Calculations on GaAl4As4P [I-4m2, No. 119] with PET-OMat-S (machine-learned potential) yield a C44 of 52.77 GPa, a polycrystalline Poisson's ratio ν (Hill average) of 0.249, an empirical Vickers hardness estimate of 6.232 GPa, a longitudinal wave velocity of the polycrystalline aggregate of 5.800 km s⁻¹, a polycrystalline shear wave velocity of 3.355 km s⁻¹ and a Debye temperature from elastic constants of 389.8 K.
Calculations on LiMn2IO6 [R3, No. 146] with DFT (PBEsol) yield a C44 of 17.56 GPa, a maximum local spin moment of 3.691 μB, a polycrystalline Poisson's ratio ν (Hill average) of 0.358, a longitudinal wave velocity of the polycrystalline aggregate of 4.878 km s⁻¹, a polycrystalline shear wave velocity of 2.294 km s⁻¹ and a Debye temperature from elastic constants of 345.6 K.
With PET-MAD-S 1.6+D3(BJ) (machine-learned potential), we obtain for CsRb2LuI6 (cesium rubidium lutetium iodide) [R3, No. 146] a C44 of 4.09 GPa, a polycrystalline Poisson's ratio ν (Hill average) of 0.377, a longitudinal wave velocity of the polycrystalline aggregate of 1.830 km s⁻¹, a polycrystalline shear wave velocity of 0.813 km s⁻¹ and a Debye temperature from elastic constants of 73.87 K.
With PET-MAD-S 1.6 (machine-learned potential), we obtain for Al4NP2Bi [P-4m2, No. 115] a C44 of 41.36 GPa, a polycrystalline Poisson's ratio ν (Hill average) of 0.316, a longitudinal wave velocity of the polycrystalline aggregate of 5.550 km s⁻¹, a polycrystalline shear wave velocity of 2.876 km s⁻¹ and a Debye temperature from elastic constants of 355.1 K.
With PET-OMAD-S (machine-learned potential), we obtain for intermetallic Mg3Y2Zr [P4/mmm, No. 123] a C44 of 46.81 GPa and a polycrystalline Poisson's ratio ν (Hill average) of 0.280.
Calculations on RhCu [P4/nmm] with PET-OMAD-S (machine-learned potential) yield a C44 of 131.5 GPa, a polycrystalline Poisson's ratio ν (Hill average) of 0.287, a longitudinal wave velocity of the polycrystalline aggregate of 5.654 km s⁻¹, a polycrystalline shear wave velocity of 3.089 km s⁻¹ and a Debye temperature from elastic constants of 441.3 K.
With PET-OMat-S (machine-learned potential), we obtain for intermetallic Zr3PtNi2Zn3 [P-62m, No. 189] a C44 of 66.09 GPa, a polycrystalline Poisson's ratio ν (Hill average) of 0.338, a longitudinal wave velocity of the polycrystalline aggregate of 4.750 km s⁻¹, a polycrystalline shear wave velocity of 2.352 km s⁻¹ and a Debye temperature from elastic constants of 309.5 K.
With PET-OMat-S (machine-learned potential), we obtain for intermetallic CdCo3Al2 [P4/mmm, No. 123] a C44 of 109.0 GPa, a polycrystalline Poisson's ratio ν (Hill average) of 0.256, a longitudinal wave velocity of the polycrystalline aggregate of 5.914 km s⁻¹, a polycrystalline shear wave velocity of 3.386 km s⁻¹ and a Debye temperature from elastic constants of 479.1 K.
With PET-OMat-S (machine-learned potential), we obtain for intermetallic HfTiInAl [P4mm, No. 99] a C44 of 74.04 GPa, a polycrystalline Poisson's ratio ν (Hill average) of 0.270, a longitudinal wave velocity of the polycrystalline aggregate of 4.613 km s⁻¹, a polycrystalline shear wave velocity of 2.590 km s⁻¹ and a Debye temperature from elastic constants of 321.5 K.
With SevenNet-l3i5 (machine-learned potential), we obtain for In2GaAl2As5 (indium gallium aluminum arsenide) [I-4m2, No. 119] a C44 of 32.97 GPa, a polycrystalline Poisson's ratio ν (Hill average) of 0.293, an empirical Vickers hardness estimate of 4.125 GPa, a longitudinal wave velocity of the polycrystalline aggregate of 4.487 km s⁻¹, a polycrystalline shear wave velocity of 2.426 km s⁻¹ and a Debye temperature from elastic constants of 271.9 K.
With PET-OMat-S (machine-learned potential), we obtain for intermetallic ZrMnPt [P4/nmm, No. 129] (remark: not the ground state) a C44 of 57.78 GPa, a polycrystalline Poisson's ratio ν (Hill average) of 0.319, a longitudinal wave velocity of the polycrystalline aggregate of 3.928 km s⁻¹, a polycrystalline shear wave velocity of 2.023 km s⁻¹ and a Debye temperature from elastic constants of 259.8 K.
With EAM (force field), we obtain for intermetallic Ta2PtAl3 [R-3m, No. 166] (remark: doubtful: it relaxed to a cell whose proportions differ from the given one's by over 8%) a C44 of 33.58 GPa, a polycrystalline Poisson's ratio ν (Hill average) of 0.387, a longitudinal wave velocity of the polycrystalline aggregate of 4.100 km s⁻¹, a polycrystalline shear wave velocity of 1.761 km s⁻¹ and a Debye temperature from elastic constants of 231.0 K.